Simulation summary

AlGa2Sb3 [Imm2], (100) facet, 4.4 Å thick film by GGA-PBE => conduction band minimum below the vacuum level 3.85 eV
Al2AsP [R3m], (11-20) facet, 5.9 Å thick film by GGA-PBEsol => conduction band minimum below the vacuum level 5.21 eV
chalcopyrite CuGaSe2 [I-42d], (110) surface, 7.9 Å film by DFT-LDA => conduction band minimum below the vacuum level 4.11 eV; vs observed: CuGaSe2 (I-42d): electron affinity 4 eV
CsTlI2 [P-3m1], (10-10) surface, 4.5 Å film by GGA-PBEsol => conduction band minimum below the vacuum level 2.68 eV
Br3Ge2I, nanosheet by r²SCAN => conduction band minimum below the vacuum level 3.89 eV
InGa2P3 [Imm2], (010) surface, 5.9 Å film by optB88-vdW => conduction band minimum below the vacuum level 5.13 eV
GaIn3S4 [Cm], nanosheet, 1 monolayer by SCAN (remark: doubtful) => conduction band minimum below the vacuum level 4.52 eV
K2S (dipotassium sulfide) [Fm-3m], (111) facet, 12.7 Å thick film by DFT-LDA => conduction band minimum below the vacuum level 1.45 eV